Within r2SCAN+D3(BJ), a sheet of Hf3SnS8 [P2/m] (1 layer) is found to have a conduction-band effective mass of 0.34 m_0.